Simulation summary

When the reaction SiMe3(NHSiMe3) → hmds* + H* (by N-H scission; SiMe3(NHSiMe3) = hexamethyldisilazane) on bare Ru(0001) (1.01 nm² cell) is calculated with r2SCAN+rVV10 (remark: not checked against measurements), the reaction energy from the separated reactants to the adsorbed products, with the surface annealed is -1.14 eV.
When the I2_ad → 2 I_ad step on the Si-terminated (112) slab of tetragonal MoSi2 is calculated with optB88-vdW//rev-vdW-DF2 (remark: not checked against measurements), the reaction energy at infinite separation of the adsorbed species is -1.96 eV.
When the reaction Et* + H* → C2H6 (ligand's removal by adsorbed hydrogen; following C2H6 → Et* + H*) on clean (111) surface of Rh (lateral cell area of 0.99 nm²) is calculated with RPBE//r2SCAN+rVV10 (remark: not checked against measurements; its electronic state is in doubt; r2SCAN+rVV10's magnetism here may be an artefact), the reaction energy to the separated products is -0.80 eV, the E_rxn, adsorbed final state, no desorption is -0.49 eV and the desorption energy of the gas-phase product is -0.30 eV.
We ran rev-vdW-DF2 on the reaction COOH* → CO2* + H* on Al/Ir-terminated IrAl(110) (remark: not checked against measurements) and found that its reaction energy at infinite separation of the adsorbed species is 0.05 eV.